| compound | symmetry | case | method | result |
|---|---|---|---|---|
| GaPSi | No. 160 | - | r²SCAN | max. principal κL (300 K, BTE, r2SCAN) 61.96 W/(m·K) |
| Cd3S2Se | No. 36 | temperature: 300 | r2SCAN+rVV10 | max. principal κL (300 K, BTE, r2SCAN) 6.19 W/(m·K); isotropic average of the lattice thermal conductivity tensor at 300 K without isotopic disorder (phonon Boltzmann equation, r2SCAN meta-GGA) 5.71 W/(m·K); four-phonon contribution to the total scattering rate of heat-carrying phonons at 300 K (BTE, r2SCAN) 35.5 %; cutoff MFP giving half of the total lattice thermal conductivity at 300 K by the BTE with the r2SCAN meta-GGA 152.2 nm; lattice thermal conductivity along the a axis at 300 K from the Boltzmann transport equation with r2SCAN 5.45 W/(m·K); b-axis κl at T = 300 K obtained by solving the BTE with the r²SCAN functional 5.23 W/(m·K) |
| BCa3O3P | No. 194 | - | r²SCAN | max. principal κL (300 K, BTE, r2SCAN) 3.64 W/(m·K) |
| ordered Sn0.875Si0.125O2 | No. 71 | - | r²SCAN | max. principal κL (300 K, BTE, r2SCAN) 17.97 W/(m·K) |